First-principles data

According to HSE06 ΔSCF on r2SCAN+rVV10 geometries, a C atom (in C4H9O; bonded to O and 3 C) of reacted tBuOH (split into C4H9O (on Si) and H (on Ge)) on H/Si0.5Ge0.5(100)-(2×1) with two H per dimer, one on each atom (coverage = 0.82/nm2) (remark: not checked against measurements; one random arrangement of the alloy; other products may be lower) has a core-level C 1s binding-energy shift (relative to C bonded to O and 3 C in gaseous tBuOH) of -0.87 eV.
At the r2SCAN+rVV10 level, single Nb atom on free-standing ML 1T-TiS2 with a top-bottom S vacancy pair at the shortest possible separation (activated state for permeation through the membrane) shows a vertical distance from the sheet midplane of 1.26 angstrom, a q_Bader(Nb) of 1.23 e, a Hirshfeld atomic spin moment, Nb of 0.77 μB, a total spin magnetic moment of 3 μB, a nearest-neighbour Nb–S distance of 2.37 angstrom and a nearest-neighbour Nb–Ti distance of 2.62 angstrom.
According to DFT (PBEsol), a free-standing 0.68 nm thick (111) film of Pt (Fm-3m) (3 atomic layers, with 7.5 Cl atoms/nm² adsorbed in an ordered layer on the top face, 300 K, current along [1-21]) (remark: not checked against measurements; the adsorbed atoms are so close that they probably repel and overlap) has a ballistic conductance per unit width at E − EF = -0.2 eV of 13.9 G₀/nm, a ballistic conductance per unit width at E − EF = -0.1 eV of 14.3 G₀/nm, a ballistic conductance per unit width at E − EF = +0.1 eV of 12.7 G₀/nm and a ballistic conductance per unit width at E − EF = +0.2 eV of 11.4 G₀/nm.
According to RPBE on r2SCAN geometries, substitutional Cr on the Zr site in cubic N1 Zr1 (Fm-3m) (element-rich limits at μi = μi(pure element) or where a vacancy formation energy reaches zero, other compounds neglected) (remark: not checked against measurements) has a Cr impurity formation energy in the Zr-rich limit, referenced to bulk Cr of 2.70 eV and a Cr impurity formation energy in the N-rich limit, referenced to bulk Cr of 0.73 eV.
According to PBEsol + harmonic transition-state theory on rescaled r2SCAN geometries and vibrations, diffusion of interstitial O in hexagonal Mo1 P1 (P-6m2) (slowest diffusion direction, almost isotropic) (remark: not checked against measurements) has a common logarithm of the diffusion constant in m² s⁻¹ at 100 °C of -36.1, a common logarithm of the diffusion constant in m² s⁻¹ at 400 °C of -22.5, a common logarithm of the diffusion constant in m² s⁻¹ at 800 °C of -16.2, an Arrhenius activation energy Ea of diffusion at 400 °C of 2.25 eV and a log10 of the diffusion pre-exponential factor D0 (m²/s) at 400 °C of -5.6.
According to DFT (r2SCAN), a Ge–C defect pair (Ge_Si–C_Si) in alpha-quartz SiO2 (ground-state configuration in each charge state) (remark: the supercell may bias an open shell's anisotropy; not checked against measurements) has a sensitivity of the defect formation energy to biaxial tensile strain in the (001) plane, charge state +1, electron chemical potential at the VBM of 59 meV/%, a dE_f/dε for uniaxial stress ∥ [100] (ε > 0 in tension, q = +1, EF = E_VBM, min. over orientations) of 1 meV/% and an upper limit over orientations of the formation energy vs. tensile strain slope, uniaxial stress along [100], charge +1, Fermi energy at the valence band edge of 63 meV/%.
According to LAK on r2SCAN geometries, an In atom (bonded to 6 O; 2.99 Å from the defect) at interstitial H (charge -1; as H on metal; nearest metals Zn at 1.6 Å, In at 2.4 Å, Ga at 2.9 Å, In at 3.0 Å and In at 3.0 Å) in amorphous indium gallium zinc oxide with an atomic ratio of In:Ga:Zn = 4:1:1 (remark: such values missed their lab check, which had only other elements; a learned potential made the glass; usually not the lowest form at this charge) has a ¹¹⁵In quadrupolar coupling constant C_Q of -67 MHz.
According to HISS, H interstitial close to the Ge(001)/HfO2 interface (0.5 Å into the Ge from interface 2, the lower (001) face of Ge against HfO2, bonded to 1 O at charge +1, bonded to 1 O at charge -1) (remark: one site in one model; one charge is only metastable; the H stays a proton, with its electrons on the stack's own atoms; its depth differs with its charge; the same calculation in HSE06 missed its lab check) has an ε(+1/-1) − E_VBM, Ge of 1.08 eV and an ε(0/-1) − E_VBM, Ge of -1.46 eV.
According to RPBE on r2SCAN geometries, Al solute in cubic Ni1 Si2 (Fm-3m) (element-rich limits at μi = μi(pure element) or where a vacancy formation energy reaches zero, other compounds neglected) (remark: not checked against measurements) has an equilibrium interstitial diffusion activation energy Q in the Ni-rich limit, measured from its lowest-energy site of 5.41 eV and an equilibrium interstitial diffusion activation energy Q in the Si-rich limit, measured from its lowest-energy site of 4.94 eV.
According to RPBE at r2SCAN's lattice, a vacancy–N defect pair (v_O–N_O) in zircon-type HfSiO4 (charge state +2, Cs symmetry) has a N–Si bond length at the defect of 1.757 angstrom.
At the DFT (r2SCAN) level, P substituting for Si at the coincidence interface of tetragonal WSi2(110) with Ta-terminated WC-type TaN(0001) (one solute atom per 0.71 nm², matched at 4:9 surface cells, rotated by 0.2°, TaN strained by 3.1% and 2.3%) (remark: not checked against measurements; an idealized interface, with no sites tried inside the TaN; the host has moments that may be an artifact; the conductor would break within itself first) shows a ΔE_seg (substitutional site in bulk WSi2 → TaN fracture surface, < 0 if bound) of -2.05 eV.
At the DFT (r2SCAN) level, an O atom (bonded to 3 Ga; 3.15 Å from the defect) at an O vacancy holding two H (charge +2; as one H on metal and a hydroxyl; the missing O was bonded to 3 Ga; nearest metals Ga at 1.8 Å, Ga at 1.8 Å, Ga at 2.3 Å, Ga at 2.9 Å and Ga at 3.3 Å) in am-Ga2O3 (remark: not checked against measurements; a learned potential made the glass; without the cell's charged background, about 0.2 eV higher per unit of positive charge; with the core hole its sign may differ) shows a ΔEB(O 1s, initial state) with respect to the pristine-film O average of -0.19 eV and an initial-state O 1s core-level binding energy shift relative to the same atom in the defect-free structure of -0.23 eV.
At the r2SCAN+rVV10 on rev-vdW-DF2 geometries level, an ordered monolayer of the phosphonic acid C12H27O3P (R-PO(OH)2 → RPO3H* + H*, R = dodecyl, H* on a surface anion) on bare MgO(100) surface (remark: this kind of calculation missed its lab check; at one density or more, protons moved, so the layer isn't quite the equation's product; at one density or more, the molecules pull a cation off the surface, and may etch it) shows an optimal packing density among 3.25, 3.79 and 4.55 (lowest energy per molecule) of 4.55 molecules/nm².
According to r2SCAN-D4//ωB97X-D3(BJ), the gas-phase dissociative ionization e⁻ + YEt2(OH) → YEt(OH) + C2H5⁺ + 2 e⁻ (remark: not checked against measurements) has a thermochemical threshold at 0 K of 10.78 eV.
At the B3LYP-D4/C-PCM level, the intermediate in the aqueous cleavage of the Si-Si bond of Si(SiH3)F2-SiH3 (a cluster model of silicon) by water (4 further explicit waters, in pure water, associative path; at this point: adduct) shows a Si-Si bond distance (bond to the leaving group) of 2.355 angstrom, a new-bond length d(Si–O) of 1.711 angstrom and an angle between the newly formed bond and the leaving-group bond of 118 degrees.
According to r2SCAN with HSE06 band edges, B on O's site in B-Ta2O5 (C2/c) (on the 8f site with 2 Ta neighbours at a mean 1.92 Å, in the growth that favours it most, with chemical potentials relative to the elements of -0.82 eV for B and -3.95 eV for O) (remark: not checked against measurements) has a defect formation energy ΔHD,q (q = +4, EF = EV) of -10.44 eV, a defect formation energy ΔHD,q (q = +3, EF = EV) of -7.56 eV, a defect formation energy ΔHD,q (q = +2, EF = EV) of -2.93 eV, a defect formation energy ΔHD,q (q = +1, EF = EV) of 0.48 eV, a defect formation energy ΔHD,q (q = 0, EF = EV) of 4.45 eV and a defect formation energy ΔHD,q (q = -1, EF = EV) of 8.54 eV.
At the optB88-vdW//rev-vdW-DF2 level, the reaction Hf(MeCp)2N* → Hf(MeCp)2* + N* on Hf/N-terminated HfN(100) (remark: this method puts whole depositions too far uphill; an adsorbate's ring lies on the surface, and has nearly left its metal) shows a reaction energy with each species adsorbed separately of 2.40 eV.
At the CCSD(T)//ωB97X-D3(BJ) level, SbH(NiPr2)⁺ formation from gas-phase SbH2(NiPr2) (e⁻ + SbH2(NiPr2) → SbH(NiPr2)⁺ + H + 2e⁻) (remark: not checked against measurements) shows a thermochemical threshold at 0 K of 8.98 eV.
According to RPBE on r2SCAN geometries, vacancy-assisted Na migration in hexagonal Pd2 Si1 (P-62m) (Pd-substitutional, in a pair with V_Pd, rich limits at Δμi = 0 or zero vacancy formation energy, whichever is reached first, without other compounds) (remark: the same calculation in r2SCAN missed its lab check; diffusion in real samples may be far faster) has a Q with thermal equilibrium vacancies (Pd-rich limit) of 2.41 eV and a Q with thermal equilibrium vacancies (Si-rich limit) of 1.42 eV.
At the ωB97M-V/SMD//B3LYP-D4 level, the oxidative attack of H2O2 on the Ge–Ge bond of the SiGe model cluster Ge(SiH3)2(OH)-GeH3 in aqueous solution (oxidation in a single elementary step, 1 molar etchant, 3 more waters included explicitly) (remark: this method missed its lab check; ωB97M-V's barriers for Ge and SiGe are far above those from measured etch rates) shows a log10 of the Eyring rate constant per bond (s⁻¹) at 25 °C and 1 M etchant of -13.3 and a log k2 (Eyring, per bond, k2 in M⁻¹ s⁻¹, 25 °C, infinite dilution) of -13.3.
At the r2SCAN+rVV10 level, SiMe3Cl adsorbed on GaAs(100)-(2×2), ending in As-S pairs (0.78 intact molecules per nm²) shows a Bader net charge on the adsorbed molecule or its fragments of -0.01 e and a vacuum level shift ΔE_vac due to adsorption of -0.62 eV.
According to r2SCAN molecular dynamics, the recoil ejection of HfF from the surface of fluorinated monoclinic HfO2(001), with 7.6 bridging F per nm², then modified (added HF: 0.9 per nm²) (outward-normal kick to HfF (4× Hf-O, 2× Hf-F surface bonds, Hf at −1.74 Å relative to the highest atom), 1.06 nm² cell area, 0 K, one trajectory, 14.12 eV recoil, fragment comprising the kicked atoms and ligands that remained bound to them, less any that dissociated) (remark: may be off, as the trajectory didn't conserve energy well) has a Δz(t = 14.8 fs) of the outgoing fragment of 0.54 angstrom, a Δz(t = 29.8 fs) of the outgoing fragment of 1.04 angstrom, a Δz(t = 46.3 fs) of the outgoing fragment of 1.54 angstrom, a Δz(t = 64.3 fs) of the outgoing fragment of 2.01 angstrom, a Δz(t = 88.3 fs) of the outgoing fragment of 2.52 angstrom and a Δz(t = 119.8 fs) of the outgoing fragment of 3.02 angstrom.
According to DFT (r2SCAN), germanium-doped InSb (F-43m) with a dopant concentration of 4.5×10²⁰ atoms/cm³ (3.12% of the antimony replaced) (r2SCAN+rVV10-optimized lattice of the undoped material, ordered uncharged dopants) (remark: not checked against measurements) has a spin-orbit correction to the Fermi level's depth below the valence band maximum of the undoped host with rigid bands at the same hole density of 0.161 eV.
At the PBEsol + Kubo-Greenwood level, randomly placed Ti atoms on Al sites in Al (Fm-3m) (12.0 per 100 lattice sites, atoms at rest, averaged over directions) shows a ρ0 of 67.4 uOhm cm and a residual resistivity per unit defect concentration of 5.6 μΩ cm per % of sites.
According to PBEsol on r2SCAN geometries, V on Ni's site in Ni2Al3 (P-3m1) (rich limits set by the pure elements or spontaneous vacancies, ignoring other compounds) (remark: not checked against measurements) has a V impurity formation energy in the Ni-rich limit, referenced to bulk V of 3.02 eV and a V impurity formation energy in the Al-rich limit, referenced to bulk V of 1.47 eV.
At the B3LYP-D4/C-PCM level, the first TS of Si-N bond scission by HF in aqueous solution (Si(OH)3-NHSiH3 cluster model of silicon nitride) (6 further explicit waters, etchant at 1 mol/L, associative path; at this point: Si-F forms) shows a d(Si–N) for the bond to the leaving group of 1.862 angstrom, an imag. freq. (abs. value) of 165 cm-1, a Si-F distance (forming bond) of 2.393 angstrom and an attack angle relative to the bond to the leaving group of 178 degrees.
At the HSE06-D3(BJ)//r2SCAN+rVV10 level, the etch step (*C)2(*CH)CH + CH3(g) → (*C)2(*CH)C• + CH4(g) (CH3• taking H) on diamond(100)-(2×1), with one H on each dimer atom (1.01 nm² cell) (remark: this method missed its lab check on barriers; semilocal DFT tends to lower or remove radicals' barriers) shows an activation barrier relative to the adsorbed reactants of 0.45 eV, a transition-state energy relative to the separated reactants of 0.33 eV and an E(TS) − E(adsorbed products) of 0.58 eV.
According to r2SCAN+rVV10, the reaction Si-O + CH3OH → Si-OCH3 + H-O of one molecule with one Si-O bond in OSG (SiCOH) with one methyl group per three Si atoms (modeled as Si30C10O55H30) (attack on Si bonded to 4 O, cleaving one typical 1.62 Å bond to O that bridges 2 Si at 136°) (remark: barely checked against measurements; the glass is a bond-switching model; probably about 0.2 eV too low, to judge by coupled cluster on molecules; the highest of 2 saddles) has a transition state energy ETS (referenced to the free gas and pristine glass) of 1.47 eV and an activation barrier ΔE‡ referenced to the molecule's most stable precursor state at the bond of 1.53 eV.
At the hybrid DFT (HSE06) level, an Y–C defect pair (Y_Hf–C_O) in Hf1 O4 Zr1 (Pc) (ordered alloy, ground-state structure in each charge state) (remark: the pair may not be bound; the supercell may bias an open shell's anisotropy; not checked against measurements) shows a lowest principal elastic dipole moment at charge -2 and EF = Ev (positive sign: defect expands the lattice) of 12.6 eV, a middle of the three eigenvalues of the elastic dipole P, charge state q = -2, Fermi level pinned at the VBM, P > 0 for expansion of 19.7 eV and a largest elastic dipole eigenvalue at charge -2, Fermi energy at the valence-band maximum (positive if the lattice expands) of 23.3 eV.
At the PBEsol ΔSCF on r2SCAN+rVV10 geometries level, a Ga atom (bonded to 3 C, and to 3 Co of the surface) of intact adsorbed GaMe3 on bare Co(0001) slab (coverage = 1.19/nm2) (remark: not checked against measurements; at best metastable, as a reacted form is lower) shows a work-function-corrected Ga 2p3/2 core-level shift relative to Ga bonded to 3 C in gaseous GaMe3 (adsorbate-free surface Φ added) of -2.31 eV.
At the PBE0-D3(BJ)/SMD//B3LYP-D4 level, the hydrolysis of the Si–C bond of SiF3-CH3 (a low-k organosilicate cluster model) in aqueous solution (microsolvated with 1 extra H2O, in neat H2O, associative (via adduct)) (remark: this method missed its lab check) shows a ΔG(INT) vs. separated reactants (adduct, 25 °C) of 33.2 kJ mol⁻¹ and a Gibbs free energy change from the separate reactants to transition state 2 (Si–C bond rupture with 2 H transfers) at 25 °C of 157.9 kJ mol⁻¹.
At the ωB97M-V/SMD//B3LYP-D4 level, the cleavage of the In–O bond by H2O2 (O–O bond retained) in water for the InCl2(H2O)-OIn(OH)2(H2O) cluster model of In2O3 (extra explicit waters: 3, etchant: 1 M, path: new group binds to the metal first) (remark: this method missed its lab check; in ωB97M-V/SMD it lies below a neighboring minimum, so is no barrier from that side; includes the metal's uptake of water; the metal may hold too few waters; forms with a further bridge, which can be much lower, were left out) shows a ΔG‡(TS2, H transfer) measured from the separated reactants at 25 °C of -53.5 kJ mol⁻¹.